DFT results

With r2SCAN+rVV10, we obtain for ThNI in P4/nmm a Th 6d orbital occupancy per atom of 1.9, a Th 6d-band center vs. VBM (occupied states) of -2.63 eV, a Th 5f orbital occupancy per atom of 0.7, a Th 5f-band center vs. VBM (occupied states) of -1.17 eV, a N 2p orbital occupancy per atom of 3.8 and a N 2p-band center vs. VBM (occupied states) of -1.50 eV. Calculations on Sr₂PbI₆ in C2/m with r2SCAN+rVV10 yield a theoretical minimum vertical band gap in the presence of SOC of 2.65 eV.